Calculated properties

| compound | case | theory | remark | initial-state O 1s core-level binding energy shift relative to the O average in the defect-free film [eV] | defect-induced initial-state shift in the O 1s binding energy of the same atom [eV] |
|---|---|---|---|---|---|
| a-InGaZnO₄ cooled at a rate of 270 × 10¹² K/s | O atom (bonded to 2 Ga and 1 Zn; 2.94 Å from the defect) at an O vacancy (charge 0; the missing O was bonded to 1 In, 1 Ga and 2 Zn; nearest metals In at 1.6 Å, Zn at 1.8 Å, Ga at 2.3 Å, Zn at 2.8 Å and Ga at 3.4 Å) | r2SCAN | not checked against measurements; a learned potential made the glass; with the core hole its sign may differ | 0.06 | 0.22 |